Relaxed structures from a DFT study of Si on Hf's site next to Sr on Hf's site in HfZrO4 (Pc)

They can include metastable forms and reference structures, such as a clean host or a free molecule. Learned potentials proposed many of the starting structures, and made any amorphous part.

A periodic cell (Hf22O96SiSrZr24, charge -2), relaxed in HSE06:
144
Lattice="-5.2703 -10.0914 5.0721 -5.2277 5.0457 -10.1443 5.2845 -5.0457 -10.1443" pbc="T T T"
Zr -0.111 -1.176 -17.749
O -1.376 -4.851 -16.452
O -1.379 0.194 -16.463
O -0.666 -2.181 -15.937
Hf -2.418 -6.219 -15.207
Hf 0.204 -3.855 -15.193
Hf -2.414 -1.191 -15.215
O -3.829 -5.194 -14.029
O -3.81 -0.174 -13.964
O -1.173 -4.863 -13.948
O -1.152 0.154 -13.945
O -4.534 -7.901 -13.393
O -1.922 -7.199 -13.395
O 0.741 -2.864 -13.399
O -1.867 -2.184 -13.434
O -4.584 -2.835 -13.341
Zr -2.763 -8.889 -12.655
Zr -5.388 -6.199 -12.658
Zr -0.132 -6.209 -12.681
Zr 2.502 -3.875 -12.666
Zr -2.794 -3.838 -12.664
Zr -0.113 -1.182 -12.669
Zr -2.767 1.147 -12.676
O -3.897 -5.351 -11.506
O -4.029 -10.28 -11.393
O -1.428 -9.924 -11.403
O 1.259 -5.224 -11.405
O -1.343 -4.825 -11.405
O 3.89 -4.819 -11.396
O -3.982 -0.228 -11.383
O -1.354 0.204 -11.399
O -0.698 -7.249 -10.898
O 1.958 -2.864 -10.857
O -3.183 -2.782 -10.948
O -3.31 2.189 -10.882
O -3.307 -7.939 -10.818
O -5.943 -7.235 -10.849
O -0.616 -2.144 -10.846
Hf 0.21 -8.912 -10.203
Hf -2.458 -6.181 -10.168
Sr -5.205 -3.691 -10.153
Hf -2.42 -11.27 -10.139
Hf -5.059 -8.912 -10.125
Hf 2.852 -6.203 -10.135
Hf 0.197 -3.869 -10.144
Hf -2.397 -1.164 -10.143
Hf -5.061 1.175 -10.148
O -3.77 -10.274 -8.867
O -1.082 -9.971 -8.897
O 1.444 -5.242 -8.879
O -1.163 -4.899 -8.897
O 4.073 -4.835 -8.861
O -3.778 -0.168 -8.863
O -1.154 0.198 -8.851
O -3.777 -5.296 -8.82
O -6.596 -4.979 -8.777
O -6.366 0.275 -8.803
O 0.765 -8.034 -8.36
O -7.149 -7.32 -8.356
O -1.861 -7.273 -8.357
O -7.159 -2.247 -8.386
O -1.904 -12.284 -8.332
O -4.532 -7.943 -8.301
O 3.332 -7.188 -8.295
O 0.72 -2.877 -8.327
O -1.876 -2.188 -8.342
O -4.502 2.208 -8.294
O -4.479 -2.808 -8.046
Zr 2.56 -8.959 -7.69
Zr -0.127 -11.326 -7.594
Zr -2.744 -8.911 -7.599
Zr -0.125 -6.274 -7.634
Zr -5.394 -6.229 -7.619
Zr -8.052 -3.981 -7.577
Zr -2.784 -3.878 -7.61
Zr 2.492 -3.866 -7.614
Zr -0.149 -1.191 -7.585
Zr -5.369 -1.121 -7.567
Zr -2.762 1.193 -7.591
O 1.257 -10.27 -6.45
O -1.373 -4.885 -6.379
O -4.003 -10.278 -6.326
O -1.375 -9.918 -6.346
O 1.234 -5.251 -6.349
O -9.256 -5.237 -6.32
O -4.02 -5.246 -6.331
O -6.642 -4.866 -6.29
O -4.026 -0.176 -6.305
O -1.43 0.167 -6.309
O -0.689 -12.263 -5.783
O -3.32 -7.925 -5.783
O 1.929 -7.914 -5.794
O -5.947 -7.228 -5.768
O -0.709 -7.245 -5.826
O -8.588 -2.859 -5.781
O 1.9 -2.853 -5.829
O -5.971 -2.162 -5.768
O -0.698 -2.183 -5.774
O -3.325 2.184 -5.766
O -3.266 -2.916 -5.686
Hf 0.194 -13.958 -5.054
Hf -2.436 -11.266 -5.07
Hf -5.065 -8.916 -5.067
Hf 0.204 -8.9 -5.087
Hf -2.454 -6.21 -5.1
Hf -5.06 -3.857 -5.079
Hf 0.191 -3.893 -5.097
Hf -7.692 -6.233 -5.045
Hf -2.45 -1.194 -5.033
O -1.228 -4.89 -3.889
O -3.819 -10.283 -3.799
O -1.216 -9.878 -3.824
O -9.075 -5.206 -3.798
O -3.839 -5.244 -3.85
O -6.454 -4.837 -3.791
O -3.834 -0.167 -3.799
O -1.219 0.182 -3.782
O -1.924 -12.278 -3.288
O -7.181 -7.217 -3.265
O -1.951 -7.214 -3.255
O 0.699 -2.878 -3.287
O -4.565 -2.825 -3.295
O -4.551 -7.92 -3.233
O -1.932 -2.13 -3.206
Zr -2.796 -8.921 -2.562
Zr -5.404 -6.195 -2.548
Zr -0.287 -6.105 -2.478
Zr -2.807 -3.867 -2.522
Zr -0.166 -1.221 -2.503
O -1.166 -4.398 -1.484
O -4.149 -5.074 -1.41
O -1.56 -10.016 -1.34
O -4.1 -10.187 -1.25
O -5.972 -7.242 -0.731
O -3.329 -2.819 -0.706
O -1.188 -6.686 -0.616
O -0.635 -2.041 -0.577
O -3.354 -7.842 -0.48
Hf -2.484 -11.289 0.024
Hf -5.144 -8.921 0.041
Si -2.537 -6.654 0.342
O -3.586 -5.482 1.013
O -3.911 -10.338 1.28
O -4.585 -7.989 1.888

A periodic cell (Hf22O96SiSrZr24, charge -2), relaxed in DD-r2SCAN (20.5% exact exchange):
144
Lattice="-5.2573 -10.0683 5.0593 -5.2122 5.0342 -10.1186 5.2723 -5.0342 -10.1186" pbc="T T T"
Zr -0.108 -1.171 -17.708
O -1.363 -4.836 -16.412
O -1.364 0.197 -16.424
O -0.661 -2.172 -15.884
Hf -2.413 -6.2 -15.17
Hf 0.204 -3.849 -15.157
Hf -2.407 -1.185 -15.178
O -3.828 -5.189 -13.994
O -1.178 -4.843 -13.917
O -3.811 -0.183 -13.931
O -1.159 0.162 -13.915
O -4.529 -7.894 -13.351
O -1.924 -7.171 -13.353
O 0.731 -2.87 -13.355
O -1.87 -2.167 -13.39
O -4.58 -2.84 -13.291
Zr -0.13 -6.195 -12.651
Zr -2.752 -8.871 -12.626
Zr -5.373 -6.184 -12.628
Zr 2.497 -3.867 -12.637
Zr -2.783 -3.832 -12.632
Zr -0.112 -1.177 -12.64
Zr -2.759 1.142 -12.646
O -3.88 -5.342 -11.477
O -4.009 -10.262 -11.367
O -1.414 -9.898 -11.376
O 1.264 -5.217 -11.378
O -1.33 -4.812 -11.379
O 3.888 -4.806 -11.369
O -3.964 -0.233 -11.355
O -1.342 0.207 -11.373
O -0.691 -7.231 -10.859
O -3.161 -2.784 -10.904
O -3.294 -7.926 -10.779
O -5.925 -7.216 -10.81
O 1.958 -2.863 -10.818
O -0.608 -2.133 -10.806
O -3.299 2.179 -10.843
Hf 0.213 -8.897 -10.179
Hf -2.414 -11.242 -10.117
Hf -5.046 -8.894 -10.102
Hf -2.451 -6.168 -10.143
Hf 2.843 -6.187 -10.112
Hf 0.197 -3.862 -10.121
Sr -5.194 -3.676 -10.136
Hf -2.389 -1.159 -10.118
Hf -5.048 1.17 -10.121
O -3.771 -10.259 -8.85
O -1.092 -9.938 -8.878
O 1.433 -5.237 -8.862
O -1.168 -4.88 -8.88
O -3.775 -5.29 -8.806
O -6.584 -4.96 -8.764
O 4.054 -4.817 -8.845
O -3.778 -0.177 -8.844
O -1.159 0.205 -8.834
O -6.361 0.282 -8.787
O -7.148 -2.23 -8.361
O -1.906 -12.243 -8.302
O 0.753 -8.026 -8.33
O -4.528 -7.936 -8.272
O -7.139 -7.291 -8.323
O -1.864 -7.244 -8.326
O 3.312 -7.158 -8.262
O 0.709 -2.881 -8.298
O -1.881 -2.171 -8.31
O -4.499 2.19 -8.261
O -4.483 -2.818 -8.011
Zr 2.551 -8.934 -7.668
Zr -0.124 -11.295 -7.581
Zr -2.736 -8.895 -7.585
Zr -0.123 -6.257 -7.616
Zr -5.379 -6.213 -7.605
Zr -8.029 -3.97 -7.56
Zr -2.775 -3.873 -7.595
Zr 2.486 -3.858 -7.597
Zr -0.147 -1.186 -7.568
Zr -5.357 -1.118 -7.552
Zr -2.753 1.188 -7.573
O 1.261 -10.251 -6.43
O -1.362 -4.87 -6.365
O -3.983 -10.259 -6.313
O -1.362 -9.89 -6.332
O -9.224 -5.229 -6.305
O -4.001 -5.239 -6.319
O 1.239 -5.243 -6.334
O -6.617 -4.852 -6.279
O -4.008 -0.181 -6.291
O -1.419 0.17 -6.294
O -0.683 -12.23 -5.76
O -3.308 -7.912 -5.759
O 1.925 -7.9 -5.765
O -0.703 -7.223 -5.799
O -8.562 -2.856 -5.756
O 1.898 -2.851 -5.805
O -5.928 -7.208 -5.742
O -3.254 -2.914 -5.66
O -5.954 -2.152 -5.742
O -0.694 -2.175 -5.748
O -3.313 2.173 -5.739
Hf -2.429 -11.238 -5.06
Hf -5.052 -8.898 -5.057
Hf 0.198 -8.883 -5.074
Hf -2.449 -6.195 -5.091
Hf -5.049 -3.85 -5.072
Hf 0.187 -3.886 -5.086
Hf 0.191 -13.927 -5.044
Hf -7.672 -6.217 -5.035
Hf -2.446 -1.19 -5.023
O -1.236 -4.869 -3.883
O -3.818 -10.267 -3.793
O -1.222 -9.849 -3.82
O -9.06 -5.201 -3.793
O -3.84 -5.24 -3.846
O -6.446 -4.818 -3.788
O -3.832 -0.174 -3.794
O -1.223 0.187 -3.778
O -1.926 -12.24 -3.274
O 0.69 -2.88 -3.274
O -4.562 -2.831 -3.279
O -4.549 -7.912 -3.218
O -7.173 -7.189 -3.247
O -1.955 -7.186 -3.243
O -1.937 -2.114 -3.188
Zr -2.79 -8.899 -2.557
Zr -5.39 -6.181 -2.545
Zr -0.285 -6.089 -2.477
Zr -2.799 -3.861 -2.522
Zr -0.165 -1.218 -2.496
O -1.155 -4.38 -1.484
O -4.126 -5.073 -1.404
O -1.554 -9.993 -1.339
O -4.084 -10.169 -1.245
O -5.955 -7.223 -0.718
O -3.318 -2.819 -0.692
O -1.192 -6.659 -0.607
O -0.63 -2.033 -0.559
O -3.344 -7.829 -0.472
Hf -2.481 -11.26 0.021
Hf -5.133 -8.905 0.039
Si -2.54 -6.636 0.341
O -3.595 -5.477 1.013
O -3.909 -10.319 1.273
O -4.582 -7.979 1.89

A periodic cell (Hf22O96SiSrZr24, charge -2), relaxed in r2SCAN:
144
Lattice="-5.2808 -10.1022 5.078 -5.2348 5.0511 -10.1561 5.2962 -5.0511 -10.1561" pbc="T T T"
Zr -0.106 -1.174 -17.776
O -1.372 -4.852 -16.473
O -1.373 0.199 -16.482
O -0.663 -2.182 -15.941
Hf -2.422 -6.221 -15.229
Hf 0.207 -3.861 -15.216
Hf -2.416 -1.189 -15.237
O -3.841 -5.208 -14.048
O -1.179 -4.855 -13.97
O -3.823 -0.187 -13.984
O -1.158 0.166 -13.966
O -4.552 -7.922 -13.4
O -1.936 -7.192 -13.403
O 0.73 -2.882 -13.406
O -1.882 -2.17 -13.44
O -4.603 -2.851 -13.338
Zr -2.763 -8.899 -12.675
Zr -5.395 -6.203 -12.679
Zr -0.129 -6.213 -12.702
Zr 2.51 -3.88 -12.686
Zr -2.794 -3.844 -12.685
Zr -0.11 -1.181 -12.688
Zr -2.769 1.143 -12.696
O -3.898 -5.363 -11.517
O -4.029 -10.297 -11.405
O -1.424 -9.931 -11.415
O 1.267 -5.235 -11.417
O -1.338 -4.826 -11.419
O 3.903 -4.82 -11.407
O -3.983 -0.235 -11.394
O -1.35 0.209 -11.411
O -0.695 -7.256 -10.899
O 1.967 -2.87 -10.857
O -3.174 -2.791 -10.945
O -3.313 2.19 -10.881
O -3.307 -7.951 -10.815
O -5.95 -7.242 -10.847
O -0.61 -2.143 -10.844
Hf -2.424 -11.28 -10.156
Hf 0.212 -8.923 -10.218
Hf -2.46 -6.187 -10.185
Hf 2.858 -6.208 -10.151
Hf 0.2 -3.875 -10.162
Sr -5.213 -3.689 -10.176
Hf -2.398 -1.164 -10.158
Hf -5.067 1.173 -10.162
Hf -5.066 -8.924 -10.142
O -3.783 -10.297 -8.882
O -1.092 -9.969 -8.911
O 1.444 -5.257 -8.894
O -1.169 -4.894 -8.913
O 4.077 -4.83 -8.877
O -3.791 -0.181 -8.877
O -1.16 0.208 -8.865
O -3.787 -5.309 -8.841
O -6.607 -4.976 -8.797
O -6.384 0.285 -8.824
O 0.754 -8.053 -8.361
O -7.175 -7.315 -8.354
O -1.875 -7.267 -8.357
O -7.179 -2.239 -8.39
O -1.918 -12.282 -8.332
O -4.552 -7.965 -8.303
O 3.325 -7.18 -8.291
O 0.709 -2.894 -8.329
O -1.893 -2.177 -8.342
O -4.521 2.195 -8.291
O -4.504 -2.829 -8.04
Zr 2.563 -8.965 -7.703
Zr -0.122 -11.333 -7.612
Zr -2.746 -8.925 -7.616
Zr -0.123 -6.279 -7.647
Zr -5.402 -6.235 -7.635
Zr -8.065 -3.987 -7.591
Zr -2.786 -3.885 -7.626
Zr 2.499 -3.872 -7.628
Zr -0.146 -1.192 -7.598
Zr -5.38 -1.121 -7.58
Zr -2.764 1.192 -7.603
O 1.264 -10.284 -6.452
O -1.37 -9.923 -6.352
O 1.241 -5.261 -6.355
O -1.371 -4.885 -6.386
O -4.003 -10.294 -6.332
O -4.021 -5.257 -6.339
O -9.268 -5.246 -6.324
O -6.648 -4.868 -6.298
O -4.028 -0.183 -6.311
O -1.428 0.171 -6.314
O -0.686 -12.273 -5.779
O -3.323 -7.936 -5.779
O 1.933 -7.924 -5.782
O -5.954 -7.235 -5.76
O -0.706 -7.249 -5.817
O -8.601 -2.862 -5.776
O 1.906 -2.858 -5.824
O -5.98 -2.161 -5.76
O -0.697 -2.185 -5.768
O -3.327 2.183 -5.758
O -3.27 -2.92 -5.679
Hf 0.194 -13.974 -5.065
Hf -2.438 -11.276 -5.082
Hf -5.073 -8.929 -5.078
Hf 0.202 -8.913 -5.098
Hf -7.704 -6.239 -5.056
Hf -2.459 -6.215 -5.113
Hf -5.07 -3.862 -5.092
Hf 0.19 -3.9 -5.107
Hf -2.454 -1.195 -5.042
O -3.852 -5.261 -3.86
O -1.238 -4.883 -3.898
O -3.831 -10.306 -3.807
O -1.223 -9.878 -3.834
O -9.094 -5.22 -3.807
O -6.469 -4.83 -3.801
O -3.844 -0.177 -3.808
O -1.223 0.189 -3.79
O -1.939 -12.28 -3.287
O -7.208 -7.21 -3.26
O -1.968 -7.208 -3.256
O 0.688 -2.895 -3.286
O -4.585 -2.841 -3.292
O -4.572 -7.941 -3.231
O -1.949 -2.119 -3.198
Zr -2.802 -8.93 -2.57
Zr -5.413 -6.202 -2.557
Zr -0.288 -6.111 -2.488
Zr -2.812 -3.876 -2.532
Zr -0.165 -1.224 -2.507
O -1.164 -4.392 -1.484
O -4.149 -5.088 -1.405
O -1.563 -10.027 -1.341
O -4.105 -10.205 -1.247
O -5.982 -7.25 -0.718
O -3.333 -2.827 -0.69
O -1.195 -6.686 -0.611
O -0.633 -2.042 -0.558
O -3.362 -7.856 -0.475
Hf -2.491 -11.299 0.019
Hf -5.156 -8.936 0.035
Si -2.55 -6.66 0.342
O -3.609 -5.494 1.018
O -3.922 -10.36 1.278
O -4.605 -8.009 1.895
